Calculated properties

According to r²SCAN+rVV10, Ba2RhPtN (P4/mmm) has a N(EF) with SOC of 0.12 per eV per atom.
According to r²SCAN, LaPd7Bi2 (I4/mmm) has a N(EF) with SOC of 0.35 per eV per atom.
According to r²SCAN, Sc3Zr2TaN6 (C2/m) has a N(EF) with SOC of 0.27 per eV per atom and a cohesive energy including spin-orbit coupling of 6.92 eV atom⁻¹.
According to r²SCAN, HfVN (P4/nmm) has a N(EF) with SOC of 0.33 per eV per atom and a cohesive energy including spin-orbit coupling of 6.51 eV atom⁻¹.
According to r²SCAN+rVV10, Tl2EuP2S7 (P-1) has a N(EF) with SOC of 0.36 per eV per atom.
According to r²SCAN, La3Sn2O (Pnma) has a N(EF) with SOC of 0.38 per eV per atom.
At the r²SCAN level, EuPtSb (No. 62) shows a N(EF) with SOC of 1.12 per eV per atom.
At the r²SCAN+rVV10 level, K2TlSnBr6 (P21/c) shows a N(EF) with SOC of 0.17 per eV per atom.
According to r²SCAN, Sr2Cu4AuGe3 (P-4m2) has a N(EF) with SOC of 0.37 per eV per atom.
At the r²SCAN level, Bi2InO6 (No. 150) shows a N(EF) with SOC of 0.20 per eV per atom.
According to r²SCAN, Pd8Bi2S (No. 71) has a N(EF) with SOC of 0.49 per eV per atom.
At the r²SCAN level, Pt5Cu3 (No. 65) shows a N(EF) with SOC of 0.79 per eV per atom and a cohesive energy including spin-orbit coupling of 4.80 eV atom⁻¹.